{"formula": "AgNbO3/BiAl0.25Sc0.75O3 heterostructure, (001) orientation, at the in-plane lattice constant of AgNbO3", "xc": "a dielectric-dependent hybrid + spin-orbit coupling", "VBM of AgNbO3 relative to BiAl0.25Sc0.75O3 [eV]": -0.0449, "computed band gap of AgNbO3 [eV]": 2.26, "computed band gap of BiAl0.25Sc0.75O3 [eV]": 3.36}
{"formula": "Hg0.25Mg0.75S0.375Se0.3125Te0.3125/In0.1875Al0.8125As0.25Sb0.75 on GaSb(110)", "xc": "HSE06 + spin-orbit coupling", "VBM of Hg0.25Mg0.75S0.375Se0.3125Te0.3125 relative to In0.1875Al0.8125As0.25Sb0.75 [eV]": -1.21, "computed band gap of Hg0.25Mg0.75S0.375Se0.3125Te0.3125 [eV]": 1.86, "computed band gap of In0.1875Al0.8125As0.25Sb0.75 [eV]": 1.47}
{"formula": "ZnO/Mg0.125Zn0.875O on ZnO(0001)", "xc": "HSE06 + spin-orbit coupling", "remark": "this method failed a lab check: barrier for holes", "VBM of ZnO relative to Mg0.125Zn0.875O [eV]": 0.104}
{"formula": "In0.5625Al0.4375As0.9375P0.0625/ZnS0.375Te0.625 on InP(110)", "xc": "HSE06 + spin-orbit coupling", "VBM of In0.5625Al0.4375As0.9375P0.0625 relative to ZnS0.375Te0.625 [eV]": 0.123, "computed band gap of In0.5625Al0.4375As0.9375P0.0625 [eV]": 1.34, "computed band gap of ZnS0.375Te0.625 [eV]": 1.79}
{"formula": "BaSnO3/LaSc0.25Y0.75O3 heterostructure, (001) orientation, at the in-plane lattice constant of LaSc0.25Y0.75O3", "xc": "a dielectric-dependent hybrid + spin-orbit coupling", "VBM of BaSnO3 relative to LaSc0.25Y0.75O3 [eV]": -0.330, "computed band gap of BaSnO3 [eV]": 2.68, "computed band gap of LaSc0.25Y0.75O3 [eV]": 6.61}
{"formula": "β-(Al0.625Ga0.375)2O3/β-Al1.5In0.25Ga0.25O3 heterostructure, (010) orientation, at the in-plane lattice constant of β-Al0.5Ga1.5O3", "xc": "a dielectric-dependent hybrid + spin-orbit coupling", "remark": "this method failed a lab check: barrier for holes", "VBM of β-(Al0.625Ga0.375)2O3 relative to β-Al1.5In0.25Ga0.25O3 [eV]": 0.122}
{"formula": "PbHf0.25Sn0.75O3/BaSn0.5Ge0.5O3 heterostructure, (001) orientation, at the in-plane lattice constant of BaSnO3", "xc": "a dielectric-dependent hybrid + spin-orbit coupling", "VBM of PbHf0.25Sn0.75O3 relative to BaSn0.5Ge0.5O3 [eV]": 0.573, "computed band gap of PbHf0.25Sn0.75O3 [eV]": 3.43, "computed band gap of BaSn0.5Ge0.5O3 [eV]": 1.52}
{"formula": "Ge/In0.1875Ga0.8125P0.625Sb0.375 heterostructure, (110) orientation, at the in-plane lattice constant of Al0.9375Ga0.0625As", "xc": "HSE06 + spin-orbit coupling", "VBM of Ge relative to In0.1875Ga0.8125P0.625Sb0.375 [eV]": 0.261, "computed band gap of Ge [eV]": 0.670}
{"formula": "La0.5Y0.5ScO3/SrZr0.5Hf0.5O3 heterostructure, (001) orientation, at the in-plane lattice constant of La0.5Y0.5ScO3", "xc": "a dielectric-dependent hybrid + spin-orbit coupling", "VBM of La0.5Y0.5ScO3 relative to SrZr0.5Hf0.5O3 [eV]": 0.543, "computed band gap of La0.5Y0.5ScO3 [eV]": 6.31, "computed band gap of SrZr0.5Hf0.5O3 [eV]": 6.09}
{"formula": "InP/Hg0.375Zn0.625S0.0625Se0.9375 heterostructure, (110) orientation, at the in-plane lattice constant of InP", "xc": "HSE06 + spin-orbit coupling", "VBM of InP relative to Hg0.375Zn0.625S0.0625Se0.9375 [eV]": 0.126, "computed band gap of InP [eV]": 1.38, "computed band gap of Hg0.375Zn0.625S0.0625Se0.9375 [eV]": 1.09}
{"formula": "In0.0625Al0.875Ga0.0625N/AlGaN (Al content 68.75%) heterostructure, (0001) orientation, at the in-plane lattice constant of AlN", "xc": "HSE06 + spin-orbit coupling", "remark": "this method failed a lab check: barrier for holes", "VBM of In0.0625Al0.875Ga0.0625N relative to Al0.6875Ga0.3125N [eV]": -0.0492}
{"formula": "AlGaN (Al content 6.25%)/InAlN (In content 37.5%) heterostructure, (10−10) orientation, at the in-plane lattice constant of ZnO", "xc": "HSE06 + spin-orbit coupling", "remark": "this method failed a lab check: barrier for holes", "VBM of Al0.0625Ga0.9375N relative to In0.375Al0.625N [eV]": 0.0847}